Sc2InGaN4 (C2/m) by PET-OMAD-S+D3(BJ) (machine-learned potential) => direction-averaged lattice contribution to the thermal conductivity at 300 K 7.878 W/m-K, direction-averaged lattice contribution to the thermal conductivity at 300 K with every element isotopically pure 7.892 W/m-K
Ga2GeS (I-42d) by PBEsol (remark: doubtful: two programs disagree under PBEsol) => direction-averaged lattice contribution to the thermal conductivity at 300 K 9.859 W/m-K, κL perpendicular to c at 300 K 10.06 W/m-K, direction-averaged lattice contribution to the thermal conductivity at 300 K with every element isotopically pure 10.09 W/m-K
zirconium silicate (I41/amd) by PBEsol => direction-averaged lattice contribution to the thermal conductivity at 300 K 21.27 W/m-K, κL perpendicular to c at 300 K 20.21 W/m-K, lattice contribution to the c-axis thermal conductivity at 300 K 23.38 W/m-K, direction-averaged lattice contribution to the thermal conductivity at 300 K with every element isotopically pure 21.67 W/m-K; vs experimental value: thermal conductivity 6.1 W/(m K) (zircon, ceramic), thermal conductivity 0.0401 W/(cm K), or 4.01 W/(m K) (zircon, single crystal, in the basal plane, 318.7 K, natural crystal with some impurity), thermal conductivity 4.05 W/(m K) (zircon, single crystal, along c, 311 K, natural mineral, high vacuum apparatus)
Y2CF2 (P-3m1) by PET-MAD-S 1.6 (machine-learned potential) => direction-averaged lattice contribution to the thermal conductivity at 300 K 7.033 W/m-K, κL perpendicular to c at 300 K 8.191 W/m-K, lattice contribution to the c-axis thermal conductivity at 300 K 4.716 W/m-K, direction-averaged lattice contribution to the thermal conductivity at 300 K with every element isotopically pure 7.036 W/m-K
ScAlN2 (R-3m), uniaxially strained by -1.6% along [11-20] by PET-OMAD-S (machine-learned potential) => direction-averaged lattice contribution to the thermal conductivity at 300 K 25.69 W/m-K, κL perpendicular to c at 300 K 26.29 W/m-K, lattice contribution to the c-axis thermal conductivity at 300 K 24.48 W/m-K, direction-averaged lattice contribution to the thermal conductivity at 300 K with every element isotopically pure 25.69 W/m-K
Cu3AsTe4 (I-42m), +2% uniaxial strain along [100] by PET-OMat-S (machine-learned potential) (remark: metallic, and in good metals electrons carry most of the heat; the lattice part leaves out scattering by electrons, so may be too high) => direction-averaged lattice contribution to the thermal conductivity at 300 K 3.780 W/m-K, κL perpendicular to c at 300 K 4.101 W/m-K, lattice contribution to the c-axis thermal conductivity at 300 K 3.140 W/m-K, direction-averaged lattice contribution to the thermal conductivity at 300 K with every element isotopically pure 3.827 W/m-K; vs experimental value: unstrained Cu3AsTe4 (phase not stated): thermal conductivity 5.9 W/(m K) (300 K)
MgZnO2 (P-4m2), under an applied pressure of 3 GPa by PET-OMAD-S (machine-learned potential) => direction-averaged lattice contribution to the thermal conductivity at 300 K 40.38 W/m-K, κL perpendicular to c at 300 K 44.39 W/m-K, lattice contribution to the c-axis thermal conductivity at 300 K 32.35 W/m-K, direction-averaged lattice contribution to the thermal conductivity at 300 K with every element isotopically pure 44.12 W/m-K
beryllium telluride (P-3m1) by PET-OMAD-S+D3(BJ) (machine-learned potential) => direction-averaged lattice contribution to the thermal conductivity at 300 K 19.16 W/m-K, κL perpendicular to c at 300 K 27.23 W/m-K, lattice contribution to the c-axis thermal conductivity at 300 K 3.014 W/m-K, direction-averaged lattice contribution to the thermal conductivity at 300 K with every element isotopically pure 20.86 W/m-K
LiPbSb (P4/nmm) by PBEsol (remark: doubtful) => direction-averaged lattice contribution to the thermal conductivity at 300 K 0.960 W/m-K, κL perpendicular to c at 300 K 0.989 W/m-K, direction-averaged lattice contribution to the thermal conductivity at 300 K with every element isotopically pure 0.972 W/m-K
LiTaIrIn (F-43m) by r²SCAN => direction-averaged lattice contribution to the thermal conductivity at 300 K 13.56 W/m-K, direction-averaged lattice contribution to the thermal conductivity at 300 K with every element isotopically pure 13.64 W/m-K
ScAl2N3 (I-4m2), uniaxially strained by -2.25% along [100] by PET-OMat-S (machine-learned potential) => direction-averaged lattice contribution to the thermal conductivity at 300 K 94.38 W/m-K, κL perpendicular to c at 300 K 116.3 W/m-K, direction-averaged lattice contribution to the thermal conductivity at 300 K with every element isotopically pure 94.46 W/m-K
In5GaN6 (P3m1) by PET-MAD-S 1.6 (machine-learned potential) => direction-averaged lattice contribution to the thermal conductivity at 300 K 49.29 W/m-K, κL perpendicular to c at 300 K 54.35 W/m-K, lattice contribution to the c-axis thermal conductivity at 300 K 39.15 W/m-K, direction-averaged lattice contribution to the thermal conductivity at 300 K with every element isotopically pure 49.92 W/m-K
Al2BP3 (P3m1), uniaxially strained by +2% along [0001] by PET-OMat-S (machine-learned potential) => direction-averaged lattice contribution to the thermal conductivity at 300 K 30.57 W/m-K, κL perpendicular to c at 300 K 29.39 W/m-K, lattice contribution to the c-axis thermal conductivity at 300 K 32.93 W/m-K, direction-averaged lattice contribution to the thermal conductivity at 300 K with every element isotopically pure 30.67 W/m-K
LiNbO2 (P63/mmc) by PET-MAD-S 1.6+D3(BJ) (machine-learned potential) => direction-averaged lattice contribution to the thermal conductivity at 300 K 15.83 W/m-K, κL perpendicular to c at 300 K 21.14 W/m-K, lattice contribution to the c-axis thermal conductivity at 300 K 5.206 W/m-K, direction-averaged lattice contribution to the thermal conductivity at 300 K with every element isotopically pure 15.96 W/m-K
Sr4Se3S (Pm-3m) by r²SCAN => direction-averaged lattice contribution to the thermal conductivity at 300 K 8.525 W/m-K, direction-averaged lattice contribution to the thermal conductivity at 300 K with every element isotopically pure 8.700 W/m-K
Hg4TeS3 (P-43m) by PBEsol => direction-averaged lattice contribution to the thermal conductivity at 300 K 0.525 W/m-K, direction-averaged lattice contribution to the thermal conductivity at 300 K with every element isotopically pure 0.526 W/m-K